Q: What does LAK on r2SCAN geometries give for Zn2SnO4 (P4122), with 6.25% of Zn replaced by Sb (1.5 × 10^21 cm^-3) (neutral dopant in a periodic supercell, site coordinated by 4 O, undoped r2SCAN lattice parameters, site symmetry 2, without SOC) (remark: not checked against measurements)?
A: The average energy of the Sb p states in the conduction band above the VB edge is 5.03 eV, the bottom of the Sb p level in the conduction band (above the valence band edge) is 4.55 eV, the top of the Sb p level in the conduction band above the valence band edge is 5.69 eV, the occupancy of the Sb-derived p level in the CB is 0.0 % and the share on Sb of the Sb p level in the conduction band is 36 %.